DFT results

| Formula | Space group | Functional | Theoretical band gap [eV] |
|---|---|---|---|
| K$_{2}$InGaSb$_{2}$ | Cm | DFT (LDA) | 0.00 |